an isolated pair of neutral P and Tc atoms, lowest electronic state found, head-on collision, by centre-of-mass energy / scalar-relativistic r2SCAN (remark: not checked against measurements; r2SCAN's free Tc atom has a configuration that isn't the lowest in CCSD(T)) / distance of closest approach at 1 eV 1.641 angstrom / distance of closest approach at 3 eV 1.579 angstrom / distance of closest approach at 10 eV 1.443 angstrom / distance of closest approach at 30 eV 1.253 angstrom / distance of closest approach at 100 eV 1.006 angstrom
Rb + Re system (two neutral atoms in free space), lowest state identified, atoms colliding head-on, vs. initial relative kinetic energy / scalar-relativistic Hartree-Fock (remark: not checked against measurements; lacks spin-orbit coupling, which matters here) / distance of closest approach at 1 eV 2.977 angstrom / distance of closest approach at 3 eV 2.443 angstrom / distance of closest approach at 10 eV 1.870 angstrom / distance of closest approach at 30 eV 1.526 angstrom / distance of closest approach at 100 eV 1.203 angstrom
an isolated pair of neutral S and Cu atoms, lowest electronic state found, head-on collision, by centre-of-mass energy / scalar-relativistic PBE0 (remark: not checked against measurements) / distance of closest approach at 1000 eV 0.4803 angstrom / distance of closest approach at 3000 eV 0.3217 angstrom
Al + Ba system (two neutral atoms in free space), lowest state identified, atoms colliding head-on, vs. initial relative kinetic energy / scalar-relativistic MP2 (remark: not checked against measurements) / distance of closest approach at 1000 eV 0.554 angstrom / distance of closest approach at 3000 eV 0.3717 angstrom
Al + Sb system (two neutral atoms in free space), lowest state identified, atoms colliding head-on, vs. initial relative kinetic energy / scalar-relativistic Hartree-Fock (remark: not checked against measurements) / distance of closest approach at 1000 eV 0.542 angstrom
Ca + Pt system (two neutral atoms in free space), lowest state identified, atoms colliding head-on, vs. initial relative kinetic energy / scalar-relativistic ωB97M-V (remark: not checked against measurements; lacks spin-orbit coupling, which matters here) / distance of closest approach at 1 eV 1.761 angstrom / distance of closest approach at 3 eV 1.682 angstrom / distance of closest approach at 10 eV 1.524 angstrom / distance of closest approach at 30 eV 1.326 angstrom / distance of closest approach at 100 eV 1.078 angstrom
Ne + Re system (two neutral atoms in free space), lowest state identified, atoms colliding head-on, vs. initial relative kinetic energy / scalar-relativistic PBE0 (remark: not checked against measurements; lacks spin-orbit coupling, which matters here) / distance of closest approach at 1 eV 2.183 angstrom / distance of closest approach at 3 eV 1.832 angstrom / distance of closest approach at 10 eV 1.496 angstrom / distance of closest approach at 30 eV 1.230 angstrom / distance of closest approach at 100 eV 0.949 angstrom
F + Zr system (two neutral atoms in free space), lowest state identified, atoms colliding head-on, vs. initial relative kinetic energy / scalar-relativistic r2SCAN (remark: not checked against measurements) / distance of closest approach at 300 eV 0.661 angstrom / distance of closest approach at 1000 eV 0.4495 angstrom / distance of closest approach at 3000 eV 0.2938 angstrom
an isolated pair of neutral Na and Te atoms, lowest electronic state found, head-on collision, by centre-of-mass energy / scalar-relativistic MP2 (remark: not checked against measurements) / distance of closest approach at 1 eV 2.005 angstrom / distance of closest approach at 3 eV 1.852 angstrom / distance of closest approach at 10 eV 1.577 angstrom / distance of closest approach at 30 eV 1.282 angstrom / distance of closest approach at 100 eV 0.996 angstrom / distance of closest approach at 300 eV 0.761 angstrom
an isolated pair of neutral N and Kr atoms, lowest electronic state found, head-on collision, by centre-of-mass energy / scalar-relativistic r2SCAN (remark: not checked against measurements) / distance of closest approach at 1 eV 2.208 angstrom / distance of closest approach at 3 eV 1.745 angstrom / distance of closest approach at 10 eV 1.322 angstrom / distance of closest approach at 30 eV 1.083 angstrom / distance of closest approach at 100 eV 0.842 angstrom / distance of closest approach at 300 eV 0.616 angstrom
Al + K system (two neutral atoms in free space), lowest state identified, atoms colliding head-on, vs. initial relative kinetic energy / scalar-relativistic MP2 (remark: not checked against measurements) / distance of closest approach at 1000 eV 0.4237 angstrom / distance of closest approach at 3000 eV 0.2594 angstrom
Mo + Xe system (two neutral atoms in free space), lowest state identified, atoms colliding head-on, vs. initial relative kinetic energy / scalar-relativistic Hartree-Fock (remark: not checked against measurements) / distance of closest approach at 1000 eV 0.716 angstrom / distance of closest approach at 3000 eV 0.512 angstrom
Cd + La system (two neutral atoms in free space), lowest state identified, atoms colliding head-on, vs. initial relative kinetic energy / scalar-relativistic LDA (remark: not checked against measurements) / distance of closest approach at 1 eV 2.317 angstrom / distance of closest approach at 3 eV 2.131 angstrom / distance of closest approach at 10 eV 1.846 angstrom / distance of closest approach at 30 eV 1.550 angstrom / distance of closest approach at 100 eV 1.236 angstrom / distance of closest approach at 300 eV 0.985 angstrom
S + Hg system (two neutral atoms in free space), lowest state identified, atoms colliding head-on, vs. initial relative kinetic energy / scalar-relativistic MP2 (remark: not checked against measurements; less sure, as one determinant describes the pair poorly) / distance of closest approach at 1000 eV 0.605 angstrom
Fe + Y system (two neutral atoms in free space), lowest state identified, atoms colliding head-on, vs. initial relative kinetic energy / scalar-relativistic LDA (remark: not checked against measurements) / distance of closest approach at 1000 eV 0.585 angstrom / distance of closest approach at 3000 eV 0.4061 angstrom
P + In system (two neutral atoms in free space), lowest state identified, atoms colliding head-on, vs. initial relative kinetic energy / scalar-relativistic MP2 (remark: not checked against measurements) / distance of closest approach at 1000 eV 0.556 angstrom / distance of closest approach at 3000 eV 0.3772 angstrom